Simulation summary

[GGA-PBEsol] tetragonal In2AsAlN4 (I-4) (remark: doubtful: the gap is so narrow that the bands may be inverted): directionally averaged hole effective mass (harmonic mean) = 1.463 m_e
[DFT-LDA] tetragonal ordered GaP0.4As0.6 (I-4m2), -2.4% biaxial (001) strain at constant perpendicular cell length: directionally averaged hole effective mass (harmonic mean) = 0.157 m_e, strain energy per atom = 15.46 meV per atom, mean in-plane normal stress in the tension-positive convention = -4.967 GPa
[vdW-DF-C09] hexagonal MoSSe (P-6m2), biaxially strained by +2% in the (0001) plane: directionally averaged hole effective mass (harmonic mean) = 0.715 m_e, strain energy per atom = 11.19 meV per atom, mean in-plane normal stress in the tension-positive convention = 4.642 GPa
[GGA-PBE] Ta2O5 (Pmm2), +2% biaxial strain in the (100) plane: directionally averaged hole effective mass (harmonic mean) = 1.975 m_e, strain energy per atom = 13.32 meV per atom, mean in-plane normal stress in the tension-positive convention = 7.940 GPa